Crystal	Space group	Method	Shear modulus [GPa]	Young's modulus [GPa]	Poisson ratio	Density [g/cm³]	Hydrostatic bulk modulus [GPa]	Universal anisotropy index	expt.
VMn3Pd12	P4/mmm, No. 123	DFT-r2SCAN	63.4	169	0.33	10.5	165	1.2	-
KCa2(HPO4)(H2PO4)3·2H2O	P1, No. 1	DFT-r2SCAN	19.0	50.0	0.31	2.37	43.8	1.6	-
ordered Sr0.3Ca0.7	C2/m, No. 12	DFT-r2SCAN	7.4	19.1	0.29	1.92	15.5	3.2	-
β-Cu3V2O8	-	DFT-r2SCAN	44.2	112	0.27	4.68	57.5	2.2	Cu3V2O8 (mcbirneyite, P-1): density = 4.5 g/cm³ (calculated from X-ray cell); Cu3V2O8 (phase not stated): bulk modulus = 52 GPa
CaAg12	I4/mmm	DFT-r2SCAN	23.4	64.4	0.38	8.96	87.2	0.64	-
MgPd5Bi	P4/mmm, No. 123	DFT-r2SCAN	43.8	118	0.35	10.4	129	1.2	-
Cu2AgZn8	C2/m, No. 12	DFT-r2SCAN	36.6	98.8	0.35	8.38	110	3.2	-
Sc3HfAs4	Cmmm, No. 65	DFT-r2SCAN	69.2	169	0.22	6.30	102	0.45	-
Sr2Ag3In6	P-62m, No. 189	DFT-r2SCAN	20.0	53.0	0.32	6.80	49.8	0.02	-
SrCa2Zn2	P4/mbm, No. 127	DFT-r2SCAN	13.1	33.9	0.29	3.25	26.9	1.5	-
ZrW2O8	C2/m, No. 12	r2SCAN+rVV10	31.5	71.9	0.14	6.20	21.7	5.1	ZrW2O8 (P213): density = 5.072 g/cm³; ZrW2O8 (cubic, P213): bulk modulus = 72.5 GPa
LaAsTe	Pnma, No. 62	r2SCAN+rVV10	38.7	96.6	0.25	6.64	63.6	0.33	-